Simulation summary

compound  symmetry  method  result
Ho2Pt  Pnma, No. 62  DFT-r2SCAN  coherence length without defects in r2SCAN 465 nm; London penetration depth without defects in r2SCAN 90 nm; product of λ and the phonons' mean square energy in r2SCAN 49 meV²; logarithmic mean energy of the phonons that couple in r2SCAN 8.2 meV; depairing current density without defects 2.65 MA/cm²
Ga2PdY  Cmcm, No. 63  DFT-r2SCAN  coherence length without defects in r2SCAN 4894 nm; London penetration depth without defects in r2SCAN 52 nm; product of λ and the phonons' mean square energy 91.7 meV²; logarithmic mean energy of the phonons that couple in r2SCAN 13.6 meV
Pd5Si2  C2/c, No. 15  DFT-r2SCAN  coherence length without defects in r2SCAN 4069 nm; London penetration depth without defects in r2SCAN 60 nm; product of λ and the phonons' mean square energy in r2SCAN 116 meV²; logarithmic mean energy of the phonons that couple 9.9 meV
Cu7Ga3Li2  I4/mmm, No. 139  DFT-r2SCAN  coherence length without defects in r2SCAN 10067 nm; London penetration depth without defects in r2SCAN 29 nm; product of λ and the phonons' mean square energy in r2SCAN 122 meV²; logarithmic mean energy of the phonons that couple in r2SCAN 12.2 meV